First-principles data

| Formula | Theory | Remark | Result |
|---|---|---|---|
| gas-phase reaction Mo(OEt)6 + H2O → Mo(OH)(OEt)5 + EtOH | transition-state theory on PBE0-D3(BJ) | not checked against measurements; the barrier from the reactants' complex may be much higher | log10 of the effective first-order rate constant in s⁻¹ for 100 Pa of coreactant at 200 °C -5.8; log10 of the effective first-order rate constant in s⁻¹ for 100 Pa of coreactant at 300 °C -4.5; log10 of the effective first-order rate constant in s⁻¹ for 100 Pa of coreactant at 400 °C -3.6 |
| gas-phase reaction Mo(NMe2)4 + HF → MoF(NMe2)3 + HNMe2 | transition-state theory on r2SCAN-D4//ωB97M-V | not checked against measurements; the saddle lies below the separated products; the reactants first form a complex; a lower saddle may have been missed; the barrier from the reactants' complex may be much higher | log10 of the effective first-order rate constant in s⁻¹ for 100 Pa of coreactant at 400 °C 6.6 |
| gas-phase reaction Zr(NMe2)4 + H2O → Zr(NMe2)3(OH) + HNMe2 | transition-state theory on ωB97M-V//PBE0-D3(BJ) | not checked against measurements; the reactants first form a complex; the barrier from the reactants' complex may be much higher | log10 of the effective first-order rate constant in s⁻¹ for 100 Pa of coreactant at 200 °C 5.0; log10 of the effective first-order rate constant in s⁻¹ for 100 Pa of coreactant at 300 °C 4.5; log10 of the effective first-order rate constant in s⁻¹ for 100 Pa of coreactant at 400 °C 4.2 |
| gas-phase reaction MoBr4 + SiH4 → MoHBr3 + SiH3Br | transition-state theory on ωB97M(2)//PBE0-D3(BJ) | not checked against measurements; oxidative addition wasn't searched | log10 of the effective first-order rate constant in s⁻¹ for 100 Pa of coreactant at 200 °C -7.6; log10 of the effective first-order rate constant in s⁻¹ for 100 Pa of coreactant at 300 °C -5.6; log10 of the effective first-order rate constant in s⁻¹ for 100 Pa of coreactant at 400 °C -4.2 |
| gas-phase reaction AsH3 + NH3 → AsH2(NH2) + H2 | transition-state theory on r2SCAN-D4//PBE0-D3(BJ) | not checked against measurements; the barrier from the reactants' complex may be much higher | log10 of the effective first-order rate constant in s⁻¹ for 100 Pa of coreactant at 200 °C -22.1; log10 of the effective first-order rate constant in s⁻¹ for 100 Pa of coreactant at 300 °C -17.7; log10 of the effective first-order rate constant in s⁻¹ for 100 Pa of coreactant at 400 °C -14.5 |
| the gas-phase reaction ZrEt4 + H2O → ZrEt3(OH) + C2H6 | transition-state theory on PBE0-D3(BJ) | not checked against measurements; the reactants first form a complex; the barrier from the reactants' complex may be much higher | log10 of the effective first-order rate constant in s⁻¹ for 100 Pa of coreactant at 200 °C 3.6; log10 of the effective first-order rate constant in s⁻¹ for 100 Pa of coreactant at 300 °C 3.3; log10 of the effective first-order rate constant in s⁻¹ for 100 Pa of coreactant at 400 °C 3.0 |
| gas-phase reaction RuF3 + SiH4 → RuHF2 + SiH3F | transition-state theory on ωB97M-V//PBE0-D3(BJ) | not checked against measurements; the reactants first form a complex; oxidative addition wasn't searched | log10 of the effective first-order rate constant in s⁻¹ for 100 Pa of coreactant at 200 °C 6.5; log10 of the effective first-order rate constant in s⁻¹ for 100 Pa of coreactant at 300 °C 5.9; log10 of the effective first-order rate constant in s⁻¹ for 100 Pa of coreactant at 400 °C 5.5 |
| gas-phase reaction W(NtBu)2(NMe2)2 + H2 → W(NtBu)2H(NMe2) + HNMe2 | transition-state theory on r2SCAN-D4//PBE0-D3(BJ) | not checked against measurements | log10 of the effective first-order rate constant in s⁻¹ for 100 Pa of coreactant at 200 °C -9.7; log10 of the effective first-order rate constant in s⁻¹ for 100 Pa of coreactant at 300 °C -7.4; log10 of the effective first-order rate constant in s⁻¹ for 100 Pa of coreactant at 400 °C -5.7 |